First-principles data

When Ge diffusing by the vacancy mechanism in RuTi (#221) (replacing ruthenium, with a ruthenium-site vacancy as its partner) is calculated with RPBE on r2SCAN geometries (remark: the same calculation in r2SCAN missed its lab check; an upper bound), the E_a for diffusion at constant c_v is 3.75 eV.
When an O atom (bonded to 3 Ga; 3.66 Å from the defect) at an O vacancy (charge 0; the missing O was bonded to 2 Ga and 1 Zn; nearest metals Ga at 1.5 Å, Ga at 1.6 Å, Zn at 2.7 Å, Ga at 3.0 Å and Ga at 3.5 Å) in amorphous In-Ga-Zn oxide (In:Ga:Zn = 1:4:1) is calculated with HSE06 on r2SCAN geometries (remark: such values missed their lab check; a learned potential made the glass), the ¹⁷O quadrupole coupling constant (C_Q) is 4.95 MHz.
When the gas-phase silylation Hf(N(CH3)2)3Cp + SiH4 → Hf(N(CH3)2)2(SiH3)Cp + HN(CH3)2 is calculated with ωB97M-V//ωB97X-D3(BJ) (remark: not checked against measurements), the ΔH_rxn at 298 K is 75.7 kJ mol⁻¹, the ΔG_r at 1 bar and 100 °C is 63.1 kJ mol⁻¹, the ΔG_r at 1 bar and 200 °C is 59.6 kJ mol⁻¹, the ΔG_r at 1 bar and 300 °C is 56.1 kJ mol⁻¹ and the ΔG_r at 1 bar and 400 °C is 52.6 kJ mol⁻¹.
When a neutral missing Rh atom (V_Rh) in rhodium monosilicide (RhSi) (#62) is calculated with r²SCAN (remark: not checked against measurements), the E_form vs. elemental bulk Rh is 2.96 eV.